With MACE-MPA-0 (machine-learned potential), we obtain for orthorhombic CuRhZr4 (Cmmm) a B0 of 138 GPa. With HSE06 hybrid DFT, we obtain for orthorhombic MgPt2La2 (Immm) a B0 of 83 GPa. With mBEEF, we obtain for rhombohedral cesium hexachloroantimonate (R-3) (-2.4% (0001) biaxial strain) a strain energy Es of 3.916 meV per atom and an average in-plane normal stress (+ tensile, − compressive) of -0.704 GPa. Calculations on L12 Pt3Ni (Pm-3m) (+4.5% shear strain between [110] and [001]) with HSE06 hybrid DFT (remark: without LO-TO splitting) yield an ω_max(Γ) of 220 cm^-1. With HSE06 hybrid DFT, we obtain for hexagonal AlZn2Pt (P63/mmc) a cell volume per atom of 15.6 A^3/atom. Calculations on orthorhombic ZnAuAgMgCa (C2221) with HSE06 hybrid DFT yield an E_form of -0.38 eV per atom. Calculations on orthorhombic GaNi2Cu2Zr (Imm2) (+1% biaxial strain in (001), no Poisson relaxation) with r2SCAN+SOC yield an electronic DOS in a window of about ±0.2 eV centered on the Fermi energy of 0.703 states/eV per atom. Calculations on orthorhombic potassium calcium bromide (Cmcm) with DSH yield a theoretical E_gap of 7.39 eV. Calculations on rhombohedral calcium hexafluoroplumbate (R-3) with PET-MAD-S 1.6 (machine-learned potential) yield a cell volume per atom of 17.3 A^3/atom. Calculations on rhombohedral Al2In2PSb3 (R3m) (-3% biaxial strain in (0001), no Poisson relaxation) with PET-OMat-S (machine-learned potential) yield a lowest optical phonon frequency at Γ (imaginary shown as negative) of 23.15 cm^-1. With WC, we obtain for trigonal Ca2TeCl2 (P-3m1) an arithmetic mean of the Voigt and Reuss shear moduli of 16.25 GPa, a polycrystalline Young's modulus (Hill) of 42.78 GPa, a C11 of 63.08 GPa, a C12 of 29.64 GPa and a C13 of 34.58 GPa. Calculations on cubic TaTlBa2O6 (Fm-3m) (+0.8% uniaxial strain parallel to [001]) with PET-OMat-S (machine-learned potential) yield a strain energy Es of 0.462 meV per atom and a σ (uniaxial, tension positive) of 1.161 GPa.